First-principles data

Task: estimate the ωB97M-V//PBE0-D3(BJ) result for the gas-phase reaction TiCp(NMe2)3 + H2 → TiH(NMe2)3 + CpH (remark: not checked against measurements).
Answer: single-step enthalpy of the transition state relative to separated reactants at 298 K 201.5 kJ/mol, ΔG^‡ at 298 K, 1 bar for one step, referenced to isolated reactants 234 kJ/mol, ΔG^‡ at 500 K, 1 bar for one step, referenced to isolated reactants 257 kJ/mol and ΔG^‡ at 700 K, 1 bar for one step, referenced to isolated reactants 282 kJ/mol

Task: estimate the r2SCAN-D4//PBE0-D3(BJ) result for the gas-phase reaction W(NEt2)5 → WH(NEt2)4 + EtN=CHMe (remark: not checked against measurements).
Answer: single-step barrier height in enthalpy at 298 K 142.3 kJ/mol

Task: estimate the PBE0-D3(BJ) result for the gas-phase reaction InMe2(iPr) → InHMe2 + propene (remark: not checked against measurements).
Answer: single-step barrier height in enthalpy at 298 K 144.3 kJ/mol and ΔS‡ (298 K, 1 bar), one step -25 J/(mol K)

Task: estimate the ωB97M(2)//PBE0-D3(BJ) result for the gas-phase reaction Zr(MeCp)(OiPr)3 → Zr(MeCp)(OH)(OiPr)2 + propene (remark: not checked against measurements).
Answer: single-step barrier height in enthalpy at 298 K 262.4 kJ/mol

Task: estimate the PBE0-D3(BJ)//ωB97X-D3(BJ) result for the gas-phase reaction Mo(CO)5 + Si(OH)(OSiH3)3 → MoH(OSi(OSiH3)3)(CO)5 (second reactant: a molecular model of a lone silanol; surface modeled: silica) (remark: not checked against measurements).
Answer: 298 K activation enthalpy for the singlet channel measured from the separated-reactant asymptote 70.1 kJ/mol

Task: estimate the CCSD(T)//PBE0-D3(BJ) result for the gas-phase reaction GeH3(nPr) → GeH2 + C3H8 (remark: the same calculation in ωB97M-V missed its lab check).
Answer: single-step barrier height in enthalpy at 298 K 240.0 kJ/mol

Task: estimate the r2SCAN-D4//ωB97X-D3(BJ) result for gas-phase protolytic ligand exchange between TaCl5 and HN(CH3)2 forming Ta(N(CH3)2)Cl4 and HCl (remark: the same calculation in ωB97M-V missed its lab check on activation energies).
Answer: 298 K activation enthalpy for the singlet channel measured from the separated-reactant asymptote 28.4 kJ/mol

Q: What does PBE0-D3(BJ) give for the gas-phase reaction SnCl3(OEt) → SnCl3(OH) + C2H4 (remark: not checked against measurements)?
A: The single-step barrier height in enthalpy at 298 K is 237.7 kJ/mol and the ΔS‡ (298 K, 1 bar), one step is 21 J/(mol K).